First-principles data

Task: estimate the hybrid DFT (HSE06) result for tetragonal Ga$_{2}$AgNaO$_{4}$ (space group No. 82).
Answer: calculated direct gap E$_{g}$^dir 2.87 eV

Task: estimate the PBE0 result for La2MgSnO6 (space group P21/c).
Answer: calculated direct gap E$_{g}$^dir 6.82 eV, D$_{calc}$ 6.63 g/cm^3 and ΔE vs. competing phases -1 meV atom⁻¹